At the Boltzmann transport at a constant relaxation time (r²SCAN's bands fitted to HSE06's, with spin-orbit coupling) level, Mg3BiSb5 in I212121 (temperature: 900, bands: hse06, doping: 19) shows a Seebeck coefficient at 900 K and an electron concentration of 10¹⁹ cm⁻³ in the constant relaxation time approximation of -456 uV/K, a transport effective mass at an electron density of 10¹⁹ cm⁻³ and 900 K of 0.35 m_0, a Nv*K* for 10¹⁹ electrons/cm³ at T = 900 K of 6.1, a (S²σ)_max for electron doping (CRTA, τ = 10 fs, T = 900 K) of 67.2 μW/(cm K²), a peak thermoelectric power factor (PF) for electrons along the most favorable axis at 900 K with a constant relaxation time of 10 fs of 83.0 μW/(cm K²) and a peak σS² along the most favorable axis relative to σS² along the least favorable axis at equal n-type doping (900 K) of 2.2.
At the Boltzmann transport at a constant relaxation time (r²SCAN's bands fitted to HSE06's, without spin-orbit coupling) level, YCuTe2 in P3m1 (temperature: 900, bands: hse06, doping: 19) shows a Seebeck coefficient at 900 K and an electron concentration of 10¹⁹ cm⁻³ in the constant relaxation time approximation of -536 uV/K, a transport effective mass at an electron density of 10¹⁹ cm⁻³ and 900 K of 0.64 m_0, a Nv*K* for 10¹⁹ electrons/cm³ at T = 900 K of 6.2, a (S²σ)_max for electron doping (CRTA, τ = 10 fs, T = 900 K) of 97.2 μW/(cm K²), a peak thermoelectric power factor (PF) for electrons along the most favorable axis at 900 K with a constant relaxation time of 10 fs of 144.0 μW/(cm K²) and a peak σS² along the most favorable axis relative to σS² along the least favorable axis at equal n-type doping (900 K) of 31.8.
At the Boltzmann transport at a constant relaxation time (r²SCAN's bands fitted to HSE06's, with spin-orbit coupling) level, Ba3BN3 in Cmcm (temperature: 900, bands: hse06, doping: 19) shows a Seebeck coefficient at 900 K and an electron concentration of 10¹⁹ cm⁻³ in the constant relaxation time approximation of -487 uV/K, a transport effective mass at an electron density of 10¹⁹ cm⁻³ and 900 K of 0.82 m_0, a Nv*K* for 10¹⁹ electrons/cm³ at T = 900 K of 2.4, a (S²σ)_max for electron doping (CRTA, τ = 10 fs, T = 900 K) of 55.7 μW/(cm K²), a peak thermoelectric power factor (PF) for electrons along the most favorable axis at 900 K with a constant relaxation time of 10 fs of 59.1 μW/(cm K²) and a peak σS² along the most favorable axis relative to σS² along the least favorable axis at equal n-type doping (900 K) of 1.1.
At the Boltzmann transport at a constant relaxation time (r²SCAN's bands fitted to HSE06's, with spin-orbit coupling) level, AgCu3O2 in R-3m (temperature: 900, bands: hse06, doping: 19) shows a Seebeck coefficient at 900 K and an electron concentration of 10¹⁹ cm⁻³ in the constant relaxation time approximation of -471 uV/K, a transport effective mass at an electron density of 10¹⁹ cm⁻³ and 900 K of 1.10 m_0, a Nv*K* for 10¹⁹ electrons/cm³ at T = 900 K of 1.3, a (S²σ)_max for electron doping (CRTA, τ = 10 fs, T = 900 K) of 26.2 μW/(cm K²), a peak thermoelectric power factor (PF) for electrons along the most favorable axis at 900 K with a constant relaxation time of 10 fs of 32.6 μW/(cm K²) and a peak σS² along the most favorable axis relative to σS² along the least favorable axis at equal n-type doping (900 K) of 1.4.
At the a constant relaxation time in r²SCAN+U with spin-orbit coupling level, Tl2Ni2O7 in Fd-3m (temperature: 900, doping: 19) shows a Seebeck coefficient at 900 K and an electron concentration of 10¹⁹ cm⁻³ in the constant relaxation time approximation of -624 uV/K and a thermopower at 900 K for 10¹⁹ cm⁻³ hole doping within the constant scattering time approximation of 576 uV/K.
At the a constant relaxation time in r²SCAN with spin-orbit coupling level, Cu3TaTe2Se2 in F-43m (temperature: 900, doping: 19) shows a Seebeck coefficient at 900 K and an electron concentration of 10¹⁹ cm⁻³ in the constant relaxation time approximation of -533 uV/K and a thermopower at 900 K for 10¹⁹ cm⁻³ hole doping within the constant scattering time approximation of 479 uV/K.
At the Boltzmann transport at a constant relaxation time (r²SCAN's bands fitted to HSE06's, with spin-orbit coupling) level, Pd3SnO8 in P21/c (temperature: 900, bands: hse06, doping: 19) shows a Seebeck coefficient at 900 K and an electron concentration of 10¹⁹ cm⁻³ in the constant relaxation time approximation of -600 uV/K, a transport effective mass at an electron density of 10¹⁹ cm⁻³ and 900 K of 1.61 m_0, a Nv*K* for 10¹⁹ electrons/cm³ at T = 900 K of 3.3, a (S²σ)_max for electron doping (CRTA, τ = 10 fs, T = 900 K) of 72.7 μW/(cm K²), a peak thermoelectric power factor (PF) for electrons along the most favorable axis at 900 K with a constant relaxation time of 10 fs of 117.6 μW/(cm K²) and a peak σS² along the most favorable axis relative to σS² along the least favorable axis at equal n-type doping (900 K) of 7.5.